DFT results

monoclinic PdNi3Si4 (No. 6), neutral silicon antisite on the nickel site (SiNi) (site 3 of 3), 32-atom supercell, referenced to the pure elements by DFT (LDA) (remark: doubtful: it includes the strain energy of another functional's geometry) -> defect formation enthalpy ΔHf 2.53 eV
Mo2CuNiAl8 (P4/mmm), neutral Ni-on-Mo antisite (next to 8 Al and 2 Cu), 24-atom cell, from the pure elements by DFT-PBEsol -> defect formation enthalpy ΔHf 0.70 eV
rhombohedral SnSiGe2 (No. 160), neutral germanium antisite on the tin site (GeSn) (site 2 of 2), 32-atom supercell, referenced to the pure elements by DFT (LDA) (remark: doubtful: it includes the strain energy of another functional's geometry) -> defect formation enthalpy ΔHf 0.00 eV
triclinic Hf3ZrTi2N6 (No. 2), neutral nitrogen-site vacancy (VN) (next to 3 Hf, 1 Ti and 2 Zr), 24-atom supercell, referenced to the pure elements by DFT (r2SCAN) (remark: doubtful) -> defect formation enthalpy ΔHf 3.43 eV
triclinic Li5TiP3 (No. 2), neutral titanium-site vacancy (VTi), 36-atom supercell, referenced to the pure elements by DFT-PBEsol -> defect formation enthalpy ΔHf 5.94 eV
trigonal Pb3C2Ge (No. 156), neutral germanium-site vacancy (VGe), 24-atom supercell, referenced to the pure elements by PET-OMAD-S (machine-learned potential) -> defect formation enthalpy ΔHf -1.44 eV
Cd7HgSe6Te2 (Amm2), neutral Se vacancy (site 4 of 4), 32-atom cell, from the pure elements by PET-OMAD-S (machine-learned potential) -> defect formation enthalpy ΔHf 2.60 eV
bromargyrite (AgBr), neutral silver self-interstitial (Ag(i)), 32-atom cell, Ag-rich growth conditions by revTPSS (remark: doubtful: it includes the strain energy of another functional's geometry) -> defect formation enthalpy ΔHf 1.65 eV
rhombohedral InGaPAs (No. 160), neutral indium antisite on the arsenic site (InAs), 28-atom supercell, referenced to the pure elements by DFT-PBE -> defect formation enthalpy ΔHf 2.38 eV
rhombohedral Si9C (No. 160), neutral silicon-site vacancy (VSi) (site 6 of 9), 40-atom cell, C-rich growth conditions by DFT (r2SCAN) -> defect formation enthalpy ΔHf 3.24 eV
cubic Si4GeC3 (No. 215), neutral germanium-site vacancy (VGe), 32-atom supercell, referenced to the pure elements by RPBE (remark: doubtful: it includes the strain energy of another functional's geometry) -> defect formation enthalpy ΔHf 0.28 eV
delafossite CuInO2 (No. 166), neutral oxygen-site vacancy (VO), 28-atom supercell, referenced to the pure elements by PBE+D4 (remark: doubtful: it includes the strain energy of another functional's geometry) -> defect formation enthalpy ΔHf 3.36 eV
CaGa4O7 (C2/c), neutral Ga vacancy (site 2 of 2), 24-atom cell, from the pure elements by DFT (r2SCAN) -> defect formation enthalpy ΔHf 10.09 eV
cubic YB6 (No. 221), neutral yttrium-site vacancy (VY), 28-atom cell, Y-rich growth conditions by DFT-PBEsol (remark: doubtful: it includes the strain energy of another functional's geometry) -> defect formation enthalpy ΔHf 3.35 eV
trigonal Zr6C5N (No. 164), neutral zirconium-site vacancy (VZr) (site 3 of 3), 36-atom supercell, referenced to the pure elements by SevenNet-l3i5 (machine-learned potential) -> defect formation enthalpy ΔHf 7.85 eV
monoclinic Ru3Pt5 (No. 12), neutral ruthenium-site vacancy (VRu) (next to 4 Pt and 8 Ru), 24-atom cell, Ru-rich growth conditions by DFT-PBEsol -> defect formation enthalpy ΔHf 2.16 eV
orthorhombic WMo7N8 (No. 25), neutral nitrogen-site vacancy (VN) (site 4 of 4), 32-atom supercell, referenced to the pure elements by DFT-PBEsol -> defect formation enthalpy ΔHf 1.73 eV
orthorhombic SnSi3CGe3 (No. 25), neutral silicon antisite on the tin site (SiSn), 32-atom supercell, referenced to the pure elements by PET-OMat-S (machine-learned potential) -> defect formation enthalpy ΔHf -0.52 eV
MgCuAl2 (Cmcm), neutral H interstitial, 32-atom cell, from the pure elements by WC (remark: doubtful: it includes the strain energy of another functional's geometry) -> defect formation enthalpy ΔHf 0.42 eV
InGa3Se4 (P3m1), neutral Se interstitial, 32-atom cell, from the pure elements by rev-vdW-DF2 (remark: doubtful: it includes the strain energy of another functional's geometry) -> defect formation enthalpy ΔHf 0.60 eV
trigonal PbGe2SeTe2 (No. 156), neutral selenium antisite on the tellurium site (SeTe) (6-fold site), 24-atom supercell, referenced to the pure elements by DFT (r2SCAN) -> defect formation enthalpy ΔHf -0.17 eV
trigonal ScGa3Al2N6 (No. 156), neutral scandium antisite on the aluminum site (ScAl) (site 2 of 2), 36-atom supercell, referenced to the pure elements by DFT (LDA) -> defect formation enthalpy ΔHf -0.39 eV
MgGeO3 (C2/m), neutral Mg vacancy, 30-atom cell, from the pure elements by PBE+D3 (remark: doubtful: it includes the strain energy of another functional's geometry) -> defect formation enthalpy ΔHf 9.91 eV
monoclinic NbW3S4Se4 (No. 6), neutral selenium-site vacancy (VSe) (site 1 of 4), 24-atom supercell, referenced to the pure elements by DFT (LDA) (remark: doubtful: it includes the strain energy of another functional's geometry) -> defect formation enthalpy ΔHf 3.28 eV